{"compound": "the reaction IrH(CO)4* → IrH(CO)3* + CO* on Ir(111)", "method": "rev-vdW-DF2", "remark": "this method missed its lab check; it probably has a faster way to split; no saddle, as the path falls straight to the products; a reactant or product has no intact minimum", "apparent barrier along the proposed path, referenced to the gas-phase reactant [eV]": -3.24}
{"compound": "H transfer to the surface, SiH3OC(CH3)(CHC(CH3)(O))* → SiH2OC(CH3)(CHC(CH3)(O))* + H*, on Ru(10-15)", "method": "optB88-vdW//rev-vdW-DF2", "remark": "the same calculation in rev-vdW-DF2 missed its lab check; it probably has a faster way to split; no saddle, as the path falls straight to the products; a reactant or product has no intact minimum", "apparent barrier along the proposed path, referenced to the gas-phase reactant [eV]": -1.63}
{"compound": "the reaction SiH3OC(CF3)(CHC(CF3)(O))* → SiH2OC(CF3)(CHC(CF3)(O))* + H* on Rh(111)", "method": "optB88-vdW//rev-vdW-DF2", "remark": "the same calculation in rev-vdW-DF2 missed its lab check; it probably has a faster way to split; no saddle was found on the path; a reactant or product has no intact minimum; further bonds break past the saddle", "apparent barrier along the proposed path, referenced to the gas-phase reactant [eV]": -0.50}
{"compound": "BH2I(ads) → BH2(ads) + I(ads) on the Mo(111) surface", "method": "RPBE//rev-vdW-DF2", "remark": "no saddle was found on the path; a reactant or product has no intact minimum", "apparent barrier along the proposed path, referenced to the gas-phase reactant [eV]": -0.12}